First-principles data

According to optB88-vdW, CdPbS2 (P4/mmm) has an electronic DOS in a window of about ±0.4 eV centered on the Fermi energy of 0.155 states/eV per atom. According to DFT (r2SCAN), WTa4Nb2 (Cm) has a formation energy from the elements of -0.02 eV per atom. According to DFT (r2SCAN), Ta8Ir (I4/mmm) has an average volume per atom of 17.5 Å3/atom. According to PBEsol+U, the (001) surface of NiWO4 (P21/c) (10.0 Å film) has a net magnetic moment μ of 0.33 μB per atom. According to DFT (PBEsol), FrNaLiP (Pmn2_1) has an average volume per atom of 28.4 Å3/atom. At the DFT (PBEsol) level, Al_Ni (14-fold site) in dinickel germanide (P6_3/mmc) (Al doping level: 25%) shows an electronic DOS in a window of about ±0.4 eV centered on the Fermi energy of 0.367 states/eV per atom. According to PBEsol+SOC, Cr_Mg in MgMoN2 (P6_3/mmc) (site fraction 1/8) has a total magnetization of the cell of 4 μB, a largest local magnetic moment (spin contribution) of 3.107 μB and a maximum absolute m_orb over all atomic sites of 0.024 μB. According to DFT (PBEsol), Sc_Ti in MoSi2-type Ti2Pd (I4/mmm) (site fraction 1/18) has an electronic DOS in a window of about ±0.4 eV centered on the Fermi energy of 0.779 states/eV per atom.